Calculated properties

At the r2SCAN level, Nb on Si's site at the C core of the Lomer edge dislocation in SiC in F-43m (Burgers vector 1/2⟨110⟩, line along ⟨110⟩, glide plane (001), core structure: 5/7 ring, one defect per 12.3 Å of line) (remark: the crystal between the cell's cores is strongly sheared) shows a nearest-neighbour distance of Nb in the bulk, charge state +1 of 2.02 Å and a Löwdin charge of Nb in the bulk, charge state +1 of 1.21 e.